Relaxed structures from a DFT study of interstitial H near the interface of amorphous Al2O3 on amorphous Si3N4

They can include metastable forms and reference structures, such as a clean host or a free molecule. Learned potentials proposed many of the starting structures, and made any amorphous part.

A periodic cell (Al52HN72O78Si54, net moment 1 μB), relaxed in HSE06:
257
Lattice="11 0 0 0 11 0 0 0 22.616" pbc="T T T"
Si 0.913 6.1 0.124
Si 5.873 1.106 0.201
N 6.646 2.643 0.18
O 0.15 4.645 0.241
N 4.579 4.756 0.251
N 10.781 1.838 0.415
N 0.126 10.136 0.446
O 0.025 7.392 0.52
Al 2.021 9.83 0.621
Si 6.061 4.153 0.749
Si 10.175 8.764 0.748
N 2.327 3.118 0.803
Al 8.847 2.287 0.902
O 8.686 0.475 1.064
Si 3.18 1.62 1.085
N 2.244 5.915 1.146
Si 3.345 7.216 1.223
N 6.902 9.186 1.227
N 1.982 0.494 1.329
Si 3.21 4.513 1.254
Si 0.317 0.545 1.534
N 6.163 0.619 1.81
N 8.797 5.947 1.756
N 2.519 8.574 1.781
Si 7.544 10.669 1.93
N 4.773 6.947 2.169
N 6.488 4.584 2.35
Si 5.808 8.403 2.296
N 9.608 8.801 2.348
N 3.998 1.702 2.603
N 8.879 3.004 2.623
Si 8.2 4.595 2.738
Si 8.61 7.418 2.652
N 4.748 9.574 2.94
Si 4.985 0.326 3.004
N 3.746 4.412 2.955
Si 5.164 5.454 3.096
N 10.932 0.215 3.174
N 7.016 7.709 3.237
Si 3.133 9.066 3.3
Si 9.71 10.027 3.622
N 8.104 10.687 3.609
Si 3.413 2.855 3.719
N 1.712 2.39 3.968
H 2.523 6.861 3.952
Si 1.346 0.662 4.135
N 2.684 10.548 4.055
N 0.322 4.947 4.313
N 9.002 7.026 4.279
Si 8.945 2.885 4.386
N 2.748 7.746 4.393
N 8.611 4.609 4.485
N 5.601 0.592 4.559
N 5.775 5.795 4.71
Si 7.138 6.852 4.658
Si 9.903 5.699 4.902
Si 7.227 0.364 4.959
Si 0.762 3.409 5.006
N 10.034 9.422 5.21
N 7.724 2.067 5.264
N 4.067 2.746 5.332
N 10.32 2.617 5.456
N 1.164 0.218 5.798
Si 9.2 8.016 5.826
Si 2.682 10.295 5.812
Si 4.889 1.316 5.905
N 7.479 7.568 6.123
Si 2.901 7.904 6.097
N 10.203 6.696 6.28
Si 5.248 5.639 6.351
N 7.219 10.325 6.378
Si 10.878 10.378 6.422
N 1.557 3.762 6.458
N 3.812 0.256 6.669
Si 7.194 2.903 6.74
Si 3.25 3.47 6.669
N 4.579 7.415 6.659
N 3.801 5.047 6.902
N 9.756 0.493 7.096
N 6.057 1.655 7.158
Si 10.068 2.151 7.169
N 6.271 4.401 7.174
N 1.869 6.898 7.188
Si 7.091 8.762 7.214
Si 0.216 6.606 7.611
Si 8.377 10.714 7.571
N 8.653 2.934 7.742
N 8.81 8.982 7.671
N 0.453 9.428 7.719
N 3.515 2.551 8.1
Si 0.92 3.974 8.082
Si 2.974 5.934 8.127
Si 4.504 8.075 8.23
Si 3.514 0.826 8.259
N 0.265 2.453 8.435
N 10.745 5.119 8.426
N 3.324 9.2 8.455
N 6.14 8.487 8.629
Si 10.164 8.89 8.717
Si 6.263 1.169 8.812
Si 1.808 9.748 8.782
N 1.995 0.428 8.865
N 7.589 0.06 9.047
Si 6.039 4.113 8.963
N 2.209 4.666 8.954
N 10.645 7.375 9.046
N 3.884 6.848 9.325
N 4.779 0.587 9.421
Si 8.314 3.334 9.406
N 6.747 2.62 9.499
N 7.5 4.903 9.495
Si 3.277 3.481 9.554
Si 1.155 1.64 9.7
Si 10.611 5.984 9.95
N 4.695 4.322 9.979
N 9.87 9.851 10.033
Si 6.171 8.514 10.358
N 1.506 9.233 10.39
Al 3.105 8.27 10.513
Si 8.348 10.413 10.476
N 2.31 2.571 10.624
N 9.359 3.175 10.761
O 6.295 6.813 10.838
Si 7.612 5.77 10.868
N 0.223 0.949 10.972
Al 4.512 5.866 10.961
O 9.242 6.013 10.98
N 4.735 9.186 11.002
Si 0.246 10.167 11.023
Si 4.592 10.932 10.973
O 0.732 5.823 11.059
N 7.481 9.11 11.243
Si 9.799 1.719 11.57
N 8.587 0.576 11.656
O 3.41 7.008 11.834
O 3.248 0.207 11.922
N 5.675 0.498 12.157
Al 2.629 1.846 12.305
Al 9.269 4.257 12.266
O 7.59 5.022 12.4
O 10.934 9.816 12.522
O 4.897 5.236 12.761
Al 0.955 5.835 12.765
Al 7.338 0.357 12.914
Al 7.27 8.505 13.005
O 3.978 2.807 13.108
O 9.827 2.438 13.163
O 10.541 4.814 13.289
O 1.948 4.452 13.357
Al 4.239 7.301 13.398
Al 4.715 10.242 13.37
Al 5.323 1.781 13.466
O 6.122 7.282 13.47
O 1.407 1.743 13.709
O 1.112 7.255 13.669
Al 6.431 5.532 13.78
O 8.856 8.292 13.82
Al 9.899 9.751 13.81
Al 0.542 3.388 13.896
Al 3.649 4.442 13.922
O 6.595 9.884 13.928
O 7.055 1.808 13.979
O 3.902 8.885 13.958
O 8.71 10.951 14.255
O 4.475 0.586 14.495
O 3.758 6.196 14.717
Al 8.772 1.76 14.831
Al 0.975 0.555 15.026
Al 0.866 8.201 15.021
O 0.239 9.861 14.98
O 5.92 4.314 15.134
O 7.833 5.99 15.056
Al 8.799 7.422 15.397
O 8.727 3.45 15.51
Al 7.439 10.285 15.579
O 10.479 1.278 15.697
O 0.522 3.604 15.689
O 3.377 3.707 15.663
O 10.513 7.369 15.946
O 2.307 0.151 16.098
Al 7.437 4.589 16.146
Al 4.222 0.275 16.198
Al 3.107 6.775 16.206
O 2.176 8.271 16.196
O 8.11 8.786 16.339
O 8.145 0.878 16.43
Al 4.937 3.481 16.498
O 6.009 10.679 16.52
O 1.769 5.692 16.624
Al 10.046 3.588 16.656
Al 1.957 3.931 16.679
O 4.87 1.773 16.89
Al 0.169 6.286 17.178
Al 2.294 9.725 17.235
Al 9.9 0.806 17.346
Al 6.614 1.335 17.303
O 6.793 3.211 17.342
O 9.783 5.192 17.381
O 6.827 5.678 17.54
O 4.202 6.804 17.58
O 3.942 10.109 17.567
O 9.586 2.482 17.955
O 4.544 4.182 18.097
O 9.529 10.2 18.092
Al 5.876 6.975 18.184
Al 8.215 8.941 18.236
O 1.517 3.4 18.311
O 6.388 8.605 18.304
O 0.468 0.798 18.36
Al 5.438 10.117 18.527
O 1.308 9.257 18.57
Al 6.319 4.358 18.744
O 6.742 0.385 18.836
O 0.75 6.419 18.816
O 8.968 7.437 18.855
Al 3.697 6.147 19.203
Al 10.976 10.278 19.286
Al 1.482 1.885 19.421
Al 9.242 5.742 19.361
Al 9.223 3.138 19.514
Al 4.031 3.343 19.641
O 7.936 4.459 19.594
O 3.28 1.762 19.694
O 10.371 4.419 19.781
O 5.41 6.111 19.777
Al 1.289 7.802 19.814
Al 1.121 4.77 19.918
O 3.098 7.672 19.855
O 2.964 4.766 19.97
O 4.568 10.139 20.09
O 5.719 3.41 20.171
O 7.994 9.41 20.177
Al 7.916 0.289 20.283
O 8.145 2.073 20.355
O 10.891 8.758 20.409
O 9.793 0.223 20.466
Al 9.257 8.126 20.627
O 1.404 0.484 20.691
Al 3.37 0.299 20.915
O 1.084 3.096 20.921
Al 4.129 8.642 21.044
O 1.169 6.256 21.144
O 9.138 6.39 21.097
Al 7.249 3.393 21.197
O 5.917 8.051 21.43
Al 10.945 0.435 21.711
O 6.77 0.08 21.752
Al 5.362 6.28 21.791
O 2.888 9.7 21.756
Al 7.111 9.232 22.023
O 6.883 5.244 22.22
O 8.822 3.699 22.278
O 3.877 7.303 22.281
O 8.916 8.673 22.317
N 4.212 1.112 22.419
Si 0.835 3.164 22.573
Al 8.76 5.446 22.559

A periodic cell (Al52HN72O78Si54, charge -1), relaxed in HSE06:
257
Lattice="11 0 0 0 11 0 0 0 22.616" pbc="T T T"
Si 0.907 6.134 0.146
Si 5.875 1.074 0.233
N 6.628 2.623 0.205
O 0.159 4.669 0.233
N 4.557 4.759 0.236
N 10.775 1.866 0.432
N 0.135 10.171 0.423
O 0.03 7.447 0.525
Al 2.026 9.836 0.626
Si 6.03 4.142 0.741
Si 10.159 8.823 0.712
N 2.332 3.119 0.798
Al 8.851 2.324 0.969
O 8.657 0.522 1.11
Si 3.195 1.622 1.094
N 2.25 5.942 1.151
N 1.99 0.504 1.313
Si 3.194 4.52 1.26
Si 3.376 7.225 1.253
N 6.934 9.095 1.357
Si 0.333 0.57 1.534
N 8.791 6 1.641
N 6.134 0.53 1.821
N 2.579 8.607 1.79
Si 7.561 10.643 1.984
N 4.771 6.916 2.23
N 6.466 4.605 2.319
N 9.515 8.956 2.26
Si 5.881 8.287 2.471
N 4.009 1.675 2.613
Si 8.673 7.45 2.603
N 8.861 3.131 2.678
Si 8.174 4.708 2.653
N 3.734 4.372 2.941
Si 4.973 0.272 3.051
Si 5.13 5.411 3.122
N 4.816 9.487 3.095
N 10.951 0.241 3.168
N 7.116 7.45 3.324
Si 3.159 9.041 3.341
Si 9.717 10.083 3.614
N 8.111 10.736 3.648
Si 3.392 2.826 3.73
N 1.711 2.366 3.984
H 2.352 6.869 3.97
N 9.514 7.17 4.026
Si 1.363 0.668 4.143
N 0.381 4.864 4.11
N 2.716 10.553 4.057
Si 8.864 3.077 4.435
N 8.44 4.948 4.436
N 2.682 7.728 4.399
N 5.61 0.62 4.579
N 5.701 5.672 4.744
Si 10.182 5.779 4.688
Si 7.259 6.43 4.699
Si 0.727 3.484 4.947
Si 7.232 0.407 4.992
N 10.05 9.481 5.202
N 7.664 2.182 5.273
N 4.052 2.742 5.346
N 10.233 2.765 5.485
Si 9.357 7.942 5.561
N 1.164 0.214 5.798
Si 2.68 10.291 5.821
Si 4.879 1.323 5.922
N 7.663 7.478 5.99
Si 2.873 7.884 6.096
N 10.289 6.675 6.195
Si 5.168 5.615 6.362
N 7.23 10.3 6.362
Si 10.859 10.41 6.439
N 1.52 3.703 6.464
N 4.556 7.387 6.631
N 3.806 0.255 6.683
Si 3.197 3.446 6.671
Si 7.15 2.925 6.784
N 3.743 5.021 6.926
N 9.716 0.521 7.086
Si 7.209 8.665 7.11
N 6.05 1.645 7.179
Si 10.021 2.187 7.174
N 6.232 4.417 7.212
N 1.862 6.907 7.214
Si 0.197 6.595 7.575
Si 8.347 10.706 7.592
N 0.447 9.452 7.725
N 8.608 2.939 7.786
N 8.78 9.021 7.755
N 3.507 2.552 8.115
Si 0.899 3.957 8.067
Si 2.943 5.923 8.146
Si 4.518 8.065 8.193
Si 3.503 0.834 8.269
N 10.727 5.115 8.408
N 0.221 2.453 8.466
N 6.176 8.435 8.544
N 3.331 9.187 8.467
Si 10.156 8.899 8.714
Si 6.252 1.175 8.836
Si 1.808 9.749 8.776
N 1.987 0.43 8.873
Si 6.01 4.12 8.99
N 2.172 4.659 8.977
N 10.632 7.373 9.02
N 7.585 0.096 9.078
N 3.891 6.842 9.31
N 4.765 0.591 9.428
Si 8.284 3.318 9.447
N 6.707 2.627 9.54
N 7.482 4.897 9.516
Si 3.254 3.482 9.564
Si 1.137 1.639 9.707
Si 10.617 5.985 9.915
N 4.666 4.327 10.001
N 9.894 9.856 10.047
Si 6.197 8.522 10.282
N 1.52 9.234 10.389
Al 3.127 8.287 10.468
Si 8.366 10.415 10.475
N 2.304 2.558 10.637
N 9.334 3.163 10.811
O 6.274 6.831 10.82
Si 7.577 5.801 10.856
Al 4.493 5.886 10.948
N 0.232 0.951 11.002
O 9.233 5.999 10.971
N 4.766 9.186 10.957
Si 0.263 10.166 11.032
Si 4.607 10.923 10.967
O 0.694 5.81 11.068
N 7.495 9.092 11.21
Si 9.81 1.713 11.627
N 8.607 0.553 11.684
O 3.403 7.031 11.82
O 3.271 0.18 11.948
N 5.683 0.504 12.152
Al 9.284 4.412 12.164
Al 2.634 1.828 12.309
O 7.579 5.08 12.396
O 10.967 9.797 12.533
O 4.883 5.251 12.762
Al 0.951 5.815 12.771
Al 7.339 0.356 12.92
Al 7.258 8.511 12.977
O 3.986 2.808 13.103
O 9.897 2.347 13.23
O 10.527 4.792 13.285
O 1.934 4.43 13.358
Al 4.232 7.305 13.387
Al 4.691 10.261 13.358
Al 5.334 1.787 13.462
O 6.114 7.293 13.47
O 1.442 1.722 13.73
O 1.107 7.231 13.682
Al 6.42 5.546 13.781
O 8.849 8.291 13.803
Al 9.898 9.75 13.796
Al 0.514 3.345 13.889
Al 3.639 4.438 13.915
O 3.899 8.892 13.948
O 6.596 9.888 13.915
O 7.064 1.808 13.982
O 8.713 10.942 14.272
O 4.478 0.597 14.495
O 3.747 6.201 14.711
Al 8.8 1.758 14.824
Al 0.981 0.54 15.032
Al 0.858 8.195 15.021
O 0.233 9.852 14.983
O 5.918 4.315 15.132
O 7.827 5.991 15.059
Al 8.791 7.428 15.386
O 8.732 3.445 15.524
Al 7.445 10.29 15.568
O 10.496 1.27 15.716
O 0.514 3.6 15.683
O 3.376 3.712 15.662
O 10.504 7.363 15.946
O 2.314 0.134 16.102
Al 7.436 4.581 16.141
Al 4.229 0.269 16.197
Al 3.098 6.769 16.204
O 2.168 8.266 16.2
O 8.107 8.789 16.327
O 8.152 0.879 16.438
Al 4.933 3.477 16.499
O 6.014 10.685 16.505
O 1.758 5.688 16.618
Al 10.049 3.58 16.669
Al 1.948 3.928 16.669
O 4.864 1.77 16.893
Al 0.166 6.29 17.185
Al 2.302 9.717 17.243
Al 6.614 1.328 17.3
O 6.787 3.204 17.336
Al 9.906 0.804 17.352
O 9.789 5.186 17.393
O 6.824 5.668 17.542
O 4.192 6.797 17.58
O 3.953 10.101 17.569
O 9.59 2.478 17.974
O 4.545 4.179 18.1
O 9.557 10.189 18.067
Al 5.87 6.967 18.181
Al 8.22 8.945 18.22
O 1.518 3.394 18.302
O 6.38 8.597 18.284
O 0.477 0.796 18.368
Al 5.441 10.108 18.541
O 1.325 9.258 18.587
Al 6.321 4.341 18.742
O 6.727 0.387 18.84
O 0.767 6.418 18.82
O 8.976 7.427 18.811
Al 3.69 6.15 19.207
Al 9.23 5.733 19.329
Al 10.976 10.275 19.285
Al 1.486 1.891 19.42
Al 9.22 3.125 19.537
Al 4.026 3.346 19.644
O 7.935 4.442 19.586
O 3.283 1.764 19.695
O 10.364 4.422 19.79
O 5.401 6.118 19.781
Al 1.29 7.802 19.833
Al 1.111 4.785 19.938
O 3.103 7.67 19.873
O 2.955 4.768 19.971
O 8.017 9.415 20.09
O 4.571 10.135 20.101
O 5.714 3.402 20.172
Al 7.911 0.259 20.293
O 8.128 2.054 20.366
O 10.879 8.755 20.4
O 9.799 0.232 20.464
Al 9.233 8.137 20.588
O 1.413 0.503 20.699
Al 3.367 0.301 20.924
O 1.079 3.106 20.925
O 9.114 6.403 21.058
Al 4.135 8.643 21.06
Al 7.232 3.367 21.215
O 1.161 6.284 21.157
O 5.942 8.047 21.447
Al 10.95 0.475 21.709
O 6.784 0.02 21.794
Al 5.358 6.269 21.788
O 2.878 9.695 21.751
Al 7.091 9.195 22.149
O 6.863 5.207 22.18
O 8.812 3.69 22.284
O 3.907 7.316 22.307
O 8.896 8.71 22.276
N 4.221 1.103 22.421
Al 8.739 5.447 22.501
Si 0.837 3.183 22.583
